Calculations on perovskite NaNbO3 (stress-free, space group R3c, pseudocubic axes a ≤ b ≤ c) with DFT-PBEsol (remark: the same calculation in r2SCAN+rVV10 missed its lab check; functionals give different space groups; the cell is polar, so this may be a frozen ferroelectric's response) yield a soft-mode share of the ionic permittivity along b of 0.32 and a soft-mode share of the ionic permittivity along c of 0.32.

With DFT (LDA), we obtain for Y-doped SrHfO3 perovskite with 1 Y on Hf sites and 1 interstitial hydrogen per 8 f.u. (minimum-energy configuration among those sampled, fully optimized, P1 symmetry, a ≤ b ≤ c in pseudocubic notation) (remark: the same calculation in r2SCAN+rVV10 missed its lab check) a soft-mode share of the ionic permittivity along b of 0.10.